First-principles data

Calculations on VNiAs2 (Pnma) with r2SCAN yield a reflectance (450 nm) of 47 %, a reflectance (550 nm) of 49 %, a reflectance (633 nm) of 51 % and a reflectance (650 nm) of 51 %.